N on O's site in amorphous Ga-Zn oxide (Ga:Zn = 1:2), at an O site originally bonded to Ga at 1.77 Å, Zn at 1.90 Å, Zn at 1.96 Å; r2SCAN meta-GGA (remark: a learned potential made the glass; not checked against measurements, and a related check on crystals missed; one site in one model); transition level above valence band (+1/-1) 0.93 eV
zinc-blende gallium arsenide [F-43m, cubic], complex of a Ga monovacancy and a Se dopant on an As site (VGa–SeAs), in its lowest form at each charge; r2SCAN meta-GGA (remark: the spin is unsure); transition level above valence band (0/-1) 0.14 eV; pressure coefficient of the transition level's height above the valence band (0/-1) -9 meV/GPa; pressure coefficient of the transition level's depth below the conduction band (0/-1) 119 meV/GPa
alpha-aluminum fluoride, Mn interstitial (Mnᵢ); HSE06 hybrid DFT (remark: a lower state may be missing; less sure for a partly filled d or f shell; a charge may not be stable; the carriers may be the host's own; the host's gap may be too narrow; the guest may have taken a host atom's site; this method missed its lab check); transition level above valence band (+4/+3) 0.12 eV; transition level below conduction band (+4/+3) 10.42 eV
cubic zinc sulfide, P dopant on a S site (PS), net spin 1 μB at charge +2 and 0 μB at charge +1; DD-r2SCAN (remark: one charge is never the lowest (negative U)); transition level above valence band (+2/+1) 0.27 eV; transition level below conduction band (+2/+1) 3.66 eV
wurtzite cadmium selenide, vanadium dopant on a Cd site; HSE06 hybrid DFT (remark: spin-orbit coupling matters here, and is left out; less sure for a partly filled d or f shell; this method missed its lab check); transition level above valence band (+1/0) 1.26 eV; transition level below conduction band (+1/0) 0.32 eV
amorphous Na₂Si₂O₅ with one added Mo atom, mean over cells' lowest sites; DD-PBE0 on r2SCAN geometries (remark: not checked against measurements; a learned potential made the glass; this method may prefer other sites); transition level above valence band (+1/0) 5.74 eV
zinc-blende aluminum arsenide, complex of an As monovacancy and a Si dopant on an Al site (VAs–SiAl), in its lowest form at each charge; DD-r2SCAN (remark: not checked against measurements); transition level above valence band (0/-1) 1.66 eV; pressure coefficient of the transition level's height above the valence band (0/-1) -26 meV/GPa; pressure coefficient of the transition level's depth below the conduction band (0/-1) 8 meV/GPa
single F atom adsorbed on free-standing puckered SnSe monolayer; r2SCAN+rVV10 with spin–orbit coupling (remark: such values missed their lab check); transition level above valence band (+1/-1) 0.32 eV; transition level below conduction band (+1/-1) 0.99 eV; transition level relative to the vacuum level (+1/-1) -4.33 eV
4H-silicon carbide [P6₃mc, hexagonal], complex of a Si monovacancy and a vanadium dopant on a Si site, on the hexagonal site of Si and the quasi-cubic site of Si, net spin 1 μB at charge -2 and 0 μB at charge -3; HISS (remark: the spin is unsure; may be a broken-symmetry spin state; this method missed its lab check); transition level above valence band (-2/-3) 2.73 eV; transition level below conduction band (-2/-3) 0.95 eV
HfZrO4 [Cmmm], Re on Zr's site; r2SCAN with HSE06 band edges (remark: spin-orbit coupling matters here, and is left out; less sure for a partly filled d or f shell; a charge may not be stable; the carriers may be the host's own; the host's gap may be too narrow); transition level above valence band (-2/-3) 5.10 eV; transition level below conduction band (-2/-3) 0.20 eV
wurtzite AlN [P63mc], B on Al's site next to interstitial H, net spin 1 μB at charge 0 and 0 μB at charge -1, in a metastable form at charge 0; DD-r2SCAN (remark: one charge is never the lowest (negative U)); transition level above valence band (0/-1) 2.46 eV; transition level below conduction band (0/-1) 4.19 eV
stibnite antimony trisulfide, W dopant on a Sb site (WSb), on the 4c site with 5 S neighbours at a mean 2.70 Å; DD-RSH-CAM (remark: spin-orbit coupling matters here, and is left out; less sure for a partly filled d or f shell; a charge may not be stable); transition level above valence band (+3/+2) 0.68 eV; transition level below conduction band (+3/+2) 1.13 eV; transition level above valence band (+2/+1) 0.85 eV; transition level below conduction band (+2/+1) 0.96 eV; transition level above valence band (+1/0) 1.01 eV; transition level below conduction band (+1/0) 0.80 eV
zinc-blende cadmium sulfide, Ag interstitial (Agᵢ); r2SCAN with HSE06 band edges + a hydrogenic model with r2SCAN's band mass (remark: a lower state may be missing; less sure for a partly filled d or f shell); transition level above valence band (+1/0) 2.08 eV; transition level below conduction band (+1/0) 0.03 eV
rhombohedral yttrium oxyfluoride [R-3m, rhombohedral], As dopant on a F site (AsF); G0W0 from r2SCAN + r2SCAN relaxation energies (remark: an unsure finite-size correction; the host's gap may be too narrow; not converged with the cell's size; not checked against measurements); transition level above valence band (+6/+4) 1.77 eV
diamond cubic silicon [Fd-3m, cubic], complex of the Fe interstitial and B on a lattice site (Feᵢ–B_Si), net spin 4 μB at charge +1 and 3 μB at charge 0; r2SCAN meta-GGA (remark: one charge would lose its carrier to a band; this method missed its lab check); transition level above valence band (+1/0) -0.13 eV; transition level below conduction band (+1/0) 0.90 eV
amorphous Al₂SiO₅ with one added Ni atom, mean over cells' lowest sites; PBEsol on r2SCAN geometries (remark: not checked against measurements; a learned potential made the glass); transition level above valence band (+2/+1) 1.23 eV; transition level above valence band (+1/0) 2.22 eV; transition level above valence band (0/-1) 3.67 eV
diamond (carbon), complex of the H interstitial and Be on a lattice site (Hᵢ–Be_C), net spin 1 μB at charge 0 and 0 μB at charge -1; r2SCAN meta-GGA (remark: this method missed its lab check); transition level above valence band (0/-1) 0.45 eV; transition level below conduction band (0/-1) 3.90 eV
α-alumina, complex of interstitial O and a Hf dopant on an Al site (Oᵢ–Hf_Al), in its lowest form at each charge; r2SCAN meta-GGA (remark: not checked against measurements); transition level above valence band (+1/-1) 2.54 eV; pressure coefficient of the transition level's height above the valence band (+1/-1) -3 meV/GPa; pressure coefficient of the transition level's depth below the conduction band (+1/-1) 53 meV/GPa
wurtzite gallium nitride, complex of a Ga monovacancy and an In dopant on a Ga site (VGa–InGa), net spin 1 μB at charge -2 and 0 μB at charge -3; HSE06 hybrid DFT; transition level above valence band (-2/-3) 2.25 eV; transition level below conduction band (-2/-3) 0.96 eV
interstitial W in a-Si:H with 10 at.% H, mean over cells' lowest sites; PBEsol on r2SCAN geometries (remark: not checked against measurements; a learned potential made the glass; this method may prefer other sites; charge or spin leaves the guest in some cells); transition level above valence band (+1/0) 0.21 eV
tetragonal BaTiO3 [P4mm], Pt on Ba's site; DD-RSH-CAM (remark: the perfect host is probably unstable at 0 K; spin-orbit coupling matters here, and is left out; less sure for a partly filled d or f shell); transition level above valence band (+5/+1) 1.37 eV; transition level below conduction band (+5/+1) 2.94 eV; transition level above valence band (+1/0) 1.76 eV; transition level below conduction band (+1/0) 2.55 eV
diamond-cubic germanium, complex of S on a lattice site and B on a lattice site (SGe–BGe), net spin 0 μB at charge +1 and 1 μB at charge 0; r2SCAN meta-GGA (remark: this method missed its lab check); transition level above valence band (+1/0) 0.17 eV; transition level below conduction band (+1/0) 0.27 eV
zinc-blende CdTe [F-43m], Ge on Cd's site; HSE06 hybrid DFT (remark: spin-orbit coupling matters here, and is left out); transition level above valence band (+2/+1) 0.49 eV; transition level below conduction band (+2/+1) 1.09 eV; transition level above valence band (+1/0) 0.75 eV; transition level below conduction band (+1/0) 0.82 eV; vs measured: CdTe (F-43m): defect level below the conduction band = 0.95 eV (for Ge, deep donor, Cd site)
alpha-gallium oxide [R-3c, rhombohedral], Pt interstitial (Ptᵢ); r2SCAN with HSE06 band edges (remark: a lower state may be missing; spin-orbit coupling matters here, and is left out; less sure for a partly filled d or f shell; an unsure finite-size correction; a charge may not be stable; the host's gap may be too narrow; the guest may have taken a host atom's site); transition level above valence band (+4/+3) 2.62 eV; transition level below conduction band (+4/+3) 2.01 eV